Calculated properties

Formula & Symmetry & Case & Functional & Remark & Result \\
\hline
trigonal Cd6 S4 Se1 Te1 & P3m1, no. 156 & In at the Cd position (InCd) (site 5 of 6), 1/18 substitution & DFT (r2SCAN) & - & unit-cell parameter a 4.292 Å; c-axis length 20.92 Å; average nearest-neighbor distance at the 4-coordinate dopant site 2.565 Å; change in cell volume per atom 1.014 % \\
orthorhombic Ge3 La2 Rh4 Zn1 & C222, no. 21 & As at the Ge position (AsGe) (4-fold site), 1/9 substitution & DFT (PBEsol) & - & substitution energy -0.3 eV \\
scandium aluminate perovskite & Pnma, no. 62 & Ni at the Al position (NiAl), 1/8 substitution & DFT (PBEsol) & - & net magnetic moment of the simulation cell (spin only) 1 μB; max. atomic spin moment ms 0.729 μB \\
(110) tetragonal N5 Nb1 Y4 surface & I4, no. 79 & slab thickness = 10.6 Å & hybrid DFT (HSE06) & doubtful: it includes the strain energy of another functional's geometry & specific surface energy 1.8 J m⁻² \\
(110) tetragonal Co1 Rh1 surface & I4₁/amd, no. 141 & slab thickness = 6.4 Å & hybrid DFT (HSE06) & doubtful: it includes the strain energy of another functional's geometry & specific surface energy 1.9 J m⁻² \\
Ti4CdAg & Pmmn & - & HISS & - & calculated VBM–CBM gap 0.0 eV \\
orthorhombic Al3 Ga1 Pd2 Pt2 Zr4 & Imm2, no. 44 & - & SG4 & doubtful: it includes the strain energy of another functional's geometry & ΔE_mix vs. P6̄m2 Zr₂PtPdGa₂ and P6̄m2 Zr₂PtPdAl₂ 3.012 meV per atom \\
(100) tetragonal Al1 Sc1 Ti1 Zr1 surface & P4/nmm, no. 129 & slab thickness = 6.2 Å & r2SCAN+SOC & - & specific surface energy 1.6 J m⁻² \\
tetragonal Ge1 Hf2 O8 Si1 & I4̄m2, no. 119 & - & DFT (PBEsol) & - & εs 13 \\
tetragonal Al4 Ir3 La2 Pd1 & P4̄m2, no. 115 & neutral interstitial Al (Alᵢ), 40-atom simulation cell, with respect to the elemental phases & DFT (PBEsol) & - & formation energy 2.2 eV \\
tetragonal C1 N2 Ti2 V1 & I4mm, no. 107 & neutral missing N atom (Va_N) (next to 5 Ti and 1 V), 30-atom simulation cell, with respect to the elemental phases & DFT (PBEsol) & - & formation energy 2.4 eV \\
(110) tetragonal Mo2 Nb1 surface & I4/mmm, no. 139 & slab thickness = 13.4 Å & hybrid DFT (HSE06) & - & DOS within ~0.2 eV of EF 0.547 states/eV per atom \\
trigonal Al2 C2 Cr1 Ti3 & P3m1, no. 156 & Zr at the Ti position (ZrTi) (site 3 of 3), 1/12 substitution & HSEsol+SOC & - & DOS within ~0.4 eV of EF 0.326 states/eV per atom \\
(010) monoclinic Fr2 Te3 Zn2 surface & C2/m, no. 12 & slab thickness = 11.2 Å & DFT (r2SCAN) & doubtful: the cell's symmetry or starting geometry may have kept it from a lower structure & specific surface energy 0.1 J m⁻² \\
monoclinic Se8 Ta3 W1 & Cm, no. 8 & - & rMGGAC & - & DOS within ~0.4 eV of EF 0.407 states/eV per atom \\
RhSbS3 & - & Sn substituting for Rh in a sheet, 1 in 8 & DFT (r2SCAN) & doubtful & electron work function 5.1 eV \\
tetragonal Co1 Cu4 Pt5 & P4/mmm, no. 123 & - & DFT (r2SCAN) & - & shear sound speed (polycrystalline) 2.166 km s⁻¹; θD from elastic constants 304.6 K \\
monoclinic Ca1 Nb2 O8 Ta1 & Cm, no. 8 & - & DFT (r2SCAN) & - & mean nearest-neighbour (NN) distance of niobium for a coordination number of 5 1.987 Å; mean nearest-neighbour (NN) distance of tantalum for a coordination number of 5 1.993 Å \\
cubic PbPo (lead polonide) & Fm3̄m, no. 225 & (110) surface, slab thickness = 13.9 Å & DFT (r2SCAN) & - & average nearest-neighbor distance 3.148 Å; distance between the top and bottom atomic planes of the slab 12.34 Å; min. internuclear distance 3.131 Å \\
tetragonal Cr1 Fe2 Pt9 & P4/mmm, no. 123 & neutral Cr on the Fe site (CrFe), supercell size: 48 atoms & DFT (r2SCAN) & not the ground state & DOS within ~0.4 eV of EF 0.854 states/eV per atom; spin polarization near the Fermi level 18.50 %; net magnetic moment of the simulation cell (spin only) 50.98 μB; max. atomic spin moment ms 3.616 μB \\
monoclinic Al1 In1 P1 Sb1 & Cm, no. 8 & - & DFT (r2SCAN) & - & volume per atom 27 Å^3/atom \\
tetragonal Co1 Ni2 Ru1 Si8 & I4/mmm, no. 139 & neutral Ni on the Si site (NiSi) (site 2 of 2), supercell size: 24 atoms & optB88-vdW & - & DOS within ~0.4 eV of EF 0.396 states/eV per atom \\
SrCaMg4O6 & C2 & - & DFT (r2SCAN) & - & volume per atom 12 Å^3/atom \\
rhombohedral Ni6 Ti7 & R3̄m, no. 166 & - & DFT (PBEsol) & without LO-TO splitting & top zone-centre optical mode 362 cm-1 \\